DFT results

surface reaction MoCl5* + SiH3* ⟶ MoCl4* + SiH3Cl* on the Si-terminated Mo3Si(110) slab by RPBE//rev-vdW-DF2 (remark: close to its periodic image, so may depend on the cell's size) -> transition-state energy relative to the separately adsorbed reactants 1.21 eV
In-Zn-O in the amorphous phase (In:Zn at. ratio 1:1), O atom (bonded to 3 In and 1 Zn; 3.86 Å from the defect) at interstitial H (charge -1; as a hydroxyl; nearest metals Zn at 2.4 Å, Zn at 2.6 Å, Zn at 2.7 Å, Zn at 2.7 Å and Zn at 2.9 Å) by HSE06 on r2SCAN geometries (remark: such values missed their lab check; a learned potential made the glass; it may ionize in a larger cell; metals trap two of the electrons, and in HSE06 such forms are almost never as stable as charge +1; includes a lasting rearrangement of the glass) -> nuclear quadrupole coupling constant C_Q of ¹⁷O -2.35 MHz
melt-quenched amorphous InGaZnO4 (quench rate 3 K/ps), O atom (of a hydroxyl; neighbours Zn at 2.02 Å (which has 4 O), Ga at 2.16 Å (5 O), In at 2.32 Å (6 O); H at 0.991 Å; 0.99 Å from the defect) at interstitial H (charge +1; as a hydroxyl; nearest metals Zn at 2.4 Å, Zn at 2.5 Å, In at 2.6 Å, Ga at 2.9 Å and In at 3.0 Å) by LAK ΔSCF on r2SCAN geometries (remark: a learned potential made the glass; includes a lasting rearrangement of the glass; without the cell's charged background, about 0.2 eV higher per unit of positive charge) -> O 1s core-level binding energy shift relative to the O average in the defect-free film 1.22 eV
slab model of the orthorhombic Pca21 HfO2 (100) surface (free-standing, 6 cation layers), polar c axis, optimized in-plane lattice constants, as-cut surface areas used, unpassivated by r2SCAN+rVV10 (remark: not checked against measurements; the film left that phase as it relaxed, and what it became depends on the search) -> slab energy in excess of the bulk crystal divided by the total area of both surfaces 1.538 J m-2, energy with respect to the bulk monoclinic (P21/c) phase 449.1 meV per cation, absolute value of the vacuum-level discontinuity across the film 0.00 eV
CH2NH(ads) on Co(0001) by detailed balance with unit sticking on RPBE//rev-vdW-DF2 (remark: the same calculation in rev-vdW-DF2 missed its lab check on binding energies) -> lg(k_des/s⁻¹) at T = 200 °C 12.0, lg(k_des/s⁻¹) at T = 300 °C 12.9, lg(k_des/s⁻¹) at T = 400 °C 13.6
originally adsorbate-free β-Si3N4(10-10) following uptake of 6.0 Cl atoms nm⁻², reaction Cl(g) → Cl(surface), A = 1.32 nm² per surface cell by r2SCAN+rVV10 (remark: not checked against measurements; a rebuilt layer, which a real surface needn't reach) -> ΔE_r averaged over coverage from 0 to this value -3.57 eV
1H-CaAlSi (space group P-6m2, No. 187), structure optimized with r2SCAN by r2SCAN meta-GGA -> ballistic conductance per unit area across the (0001) plane 0.292 ×10¹⁵ S/m², ballistic conductance per unit area across the (10-10) plane 0.428 ×10¹⁵ S/m², ballistic conductance per unit area across the (11-20) plane 0.424 ×10¹⁵ S/m², ballistic conductance per unit area across the (10-11) plane 0.396 ×10¹⁵ S/m²
gas-phase dissociative electron attachment e⁻ + CF3C≡CH → CF3⁻ + C2H, parent molecule: 3,3,3-trifluoropropyne by CCSD(T)//ωB97X-D3(BJ) (remark: not checked against measurements) -> thermochemical onset at 0 K 3.59 eV